Computed values

| crystal | symmetry | system | experiment | theory | remark | result |
|---|---|---|---|---|---|---|
| ordered PtS0.25Se0.75Te | P3m1 | neutral Se antisite on the Pt site (site 1 of 4), 36-atom host supercell | - | PBE+D3(BJ) | - | electronic DOS in a window of about ±0.4 eV centered on the Fermi energy 0.359 states/eV per atom |
| Ga4Al3Sb7 (gallium aluminum antimonide) | Cm | neutral Sb monovacancy (site 2 of 7), 42-atom host supercell | - | PBEsol | - | average outward breathing displacement of the defect's nearest neighbours -0.555 Å; maximum host-atom displacement 1.063 Å |
| TaNbN (tantalum niobium nitride) | P31m | neutral Ta monovacancy, 27-atom supercell, referenced to the pure elements | - | PBEsol | - | defect formation energy 3.0 eV |
| C54 TiGe2 | Fddd | (010) surface, 10.7 Å film | - | PBEsol | - | work function 4.6 eV |
| orthorhombic GeS | Pnma | sheet, 4 layers | - | optB88-vdW | doubtful | hole effective mass mh* harmonically averaged over directions 2.441 m₀ |
| intermetallic ZnBi | Pbca | (001) face, 4.1-Å-thick slab | - | PBE | - | EA 2.9 eV |
| L10 PdAu | - | - | - | PBEsol | - | lattice constant a 2.815 Å; lattice parameter c 3.964 Å; mass per unit volume 16.04 g cm⁻³; mean NN distance 2.809 Å; shortest nearest-neighbor distance 2.809 Å |
| YScTaNbO8 | P2 | - | - | PBE | - | computed energy gap 3.7 eV |
| TiSnSSe3 | Pm | two-dimensional crystal, 3 ML | - | PBE+D3(BJ) | - | electronic DOS in a window of about ±0.2 eV centered on the Fermi energy 0.222 states/eV per atom |
| α-Li3N | - | neutral Li monovacancy (6-fold site), 32-atom host supercell | - | HSE06 | doubtful | net spin magnetic moment per cell 1 Bohr magnetons |
| ZnGeN2 | R3m | neutral Zn monovacancy, -0.8% biaxial strain in the (0001) plane of the ordered structure, 28-atom supercell | undoped ZnGeN2 (Pna21): band gap = 3.2 eV | PBE0 | - | computed largest spacing between adjacent energy levels near the Fermi level 1.754 eV; computed gap between the highest occupied and lowest unoccupied levels 1.754 eV; net spin magnetic moment per cell 1.999 Bohr magnetons; max. atomic spin moment ms 0.404 Bohr magnetons |
| rhombohedral graphite (C) | R-3m | - | C (diamond, Fd-3m): band gap = 5.4 eV (0 K) | PBEsol | - | computed energy gap 0.0 eV |
| MgYTl | P-62m | (10-10) surface, 6.5 Å film | - | LDA | - | work function 2.9 eV |
| AgF2 (silver fluoride) | P21/c | - | AgF2 (Pbca): density = 5.942 g/cm³ (293 K) | PBE+D3(BJ) | - | lattice constant a 3.745 Å; lattice constant b 5.177 Å; lattice parameter c 5.874 Å; mass per unit volume 5.261 g cm⁻³; mean NN distance 2.092 Å; lattice angle β of the conventional cell 126.1 ° |
| chalcopyrite AgAlS2 | I-42d | (110) surface, 4.0 Å film | - | PBEsol | - | EA 3.6 eV |
| ordered InTe0.5Se0.5 | P63mc | two-dimensional crystal, 2 ML | - | PBEsol+D3 | - | hole effective mass mh* harmonically averaged over directions 1.731 m₀ |
| W2Cr5 | C2/m | (110) surface, 8.0 Å film | - | PBE | doubtful | electronic DOS in a window of about ±0.2 eV centered on the Fermi energy 1.059 states/eV per atom |
| SiC | Imm2 | substitutional N on the C site, biaxial ε∥ = +2.25% on (110), 25% N | - | PBE | - | lattice constant a 3.025 Å; lattice constant b 3.166 Å; lattice parameter c 4.478 Å; doped-site bond distance d_avg, averaged over the 4 nearest neighbours 1.936 Å; per-atom volume change ΔV/V0 -1.734 % |
| Sr2CuO3 (strontium copper oxide) | Immm | - | - | r2SCAN | - | electronic DOS in a window of about ±0.2 eV centered on the Fermi energy 0.120 states/eV per atom |
| NbRu2Al | Fm-3m | neutral Ru vacancy, 32-atom cell | - | PBEsol | - | electronic DOS in a window of about ±0.4 eV centered on the Fermi energy 0.324 states/eV per atom |
| R8 Si | R-3 | (10-10) surface, 8.9 Å film, hydrogen-capped | Si (Fd-3m): band gap = 1.14 eV (undoped) | PBE | - | computed energy gap 0.8 eV |
| CoMnP2 (cobalt manganese phosphide) | Pmn21 | (010) face, 10.2-Å-thick slab | - | PBEsol | doubtful | surface energy per unit area 3.1 J m-2 |
| ferroelectric LiNbO3 | R3c | (11-20) surface, 10.4 Å film | bulk LiNbO3 (R3c): band gap = 4.19 eV (ultraviolet reflectivity) | HSE06@PBE | - | computed energy gap 5.0 eV |
| BiSbSe3 | Cm | two-dimensional crystal, 2 ML | - | PBE+D3 | doubtful | VBM depth below vacuum 5.5 eV |